DFT results

compound	symmetry	case	expt.	functional	remark	result
monoclinic PtSn2HfS8	C2/m, #12	+3% biaxial strain in (100), no Poisson relaxation	-	DFT-HSE06	-	lowest optical phonon at the zone centre (negative if imaginary) 21.14 cm⁻¹
SrSnC	P4/nmm	on the lattice of SrSnN	-	optB88-vdW	-	density of states within about 0.2 eV of the Fermi level 0.369 states/eV per atom
rhombohedral AuNa3Te2	R-3c, #167	-	-	PET-OMat-S (machine-learned potential)	-	bulk modulus 19 GPa
CsKWO2F4	Cm	-	-	DFT-PBEsol	-	transverse speed of sound in a polycrystal 1.191 km/s; elastic Debye temperature 150.9 K
trigonal Nb2SrBa3O9	P-3m1, #164	[11-20] axis strained uniaxially by +1%	-	DFT-HSE06	-	calculated smallest direct gap 4.468 eV
monoclinic RbC2N2Br	C2/m, #12	-2.25% biaxial strain in (001), no Poisson relaxation	-	DSH	-	calculated smallest direct gap 9.465 eV
monoclinic Hg4CdS3Te2	Cm, #8	-	-	Stillinger-Weber (force field)	-	bulk modulus 56 GPa
tetragonal Ta2ZrWGe2	I4mm, #107	-	-	DFT-PBEsol	without LO-TO splitting	highest zone-center phonon frequency 281 cm⁻¹
cubic AlY3O	Pm-3m, #221	-	-	BEEF-vdW	-	density of states within about 0.2 eV of the Fermi level 0.617 states/eV per atom; shear modulus (Hill average) 50.55 GPa; Young's modulus (Hill average) 126.6 GPa; elastic constant C11 152.6 GPa; elastic constant C12 51.28 GPa; elastic constant C44 50.48 GPa
orthorhombic HgCd3S4	Cmmm, #65	-	-	r2SCANh+SOC	-	volume 20.5 Å³ per atom
hexagonal Al2CuRhTi2	P-6m2, #187	-	-	DFT (LDA)	-	density of states within about 0.2 eV of the Fermi level 0.824 states/eV per atom
monoclinic AlZn2	C2/m, #12	-	-	optB88-vdW	-	density of states within about 0.2 eV of the Fermi level 0.305 states/eV per atom
monoclinic AlHgSBr	Cm, #8	-	-	mTASK	doubtful	mean electron effective mass 0.40 electron masses
PtIr2Cu3	P-6m2	-	-	DFT-HSE06	-	density of states within about 0.2 eV of the Fermi level 0.592 states/eV per atom; shear modulus (Hill average) 84.97 GPa; Young's modulus (Hill average) 227.2 GPa; elastic constant C11 434.7 GPa; elastic constant C12 197.7 GPa; elastic constant C13 129.2 GPa
monoclinic PdPtTe3S	Cm, #8	-	-	HSE06+D3(BJ)	-	density of states within about 0.4 eV of the Fermi level 0.351 states/eV per atom
cubic SnInPt	F-43m, #216	-	-	DFT-r2SCAN	-	elastic Debye temperature 211.6 K
tetragonal Be2GePbP4	I-4, #82	-	-	DFT-r2SCAN	-	formation energy -0.20 eV per atom
tetragonal NiIrY2B2N2	P-4m2, #115	-	-	HISS	-	calculated band gap 0.00 eV
rhombohedral tungsten disulfide	-	-	smallest direct gap = 2.06 eV (3R, 77 K, A exciton transition energy, exciton binding not added)	LMBJ	-	calculated smallest direct gap 1.968 eV
orthorhombic Nb2Ta2AsN3	Pmm2, #25	-	-	DFT-r2SCAN	-	longest distance from N to its first shell of neighbours 2.315 Å
tetragonal GaInMg2	P4/mmm, #123	-	-	SG4	-	calculated band gap 0.00 eV
CdHgMn2Te4	P3m1	-	-	PET-OMat-S (machine-learned potential)	not the ground state	bulk modulus 35 GPa
trigonal Ga2In4P3As3	P3m1, #156	pressure: 3 GPa	-	PET-OMat-S (machine-learned potential)	-	lowest optical phonon at the zone centre (negative if imaginary) 29.50 cm⁻¹
tetragonal ZnSiBi2	I-42d, #122	-	-	vdW-DF-cx	doubtful: it includes the strain energy of another functional's geometry	formation energy 0.26 eV per atom